In4Ga2AlAsSb6 (Cm) by HSE06 (remark: doubtful: it includes the strain energy of another functional's geometry) -> mixing energy relative to Ga6AlAsSb6 and In6AlAsSb6 in the Imm2 structure 6.156 meV atom⁻¹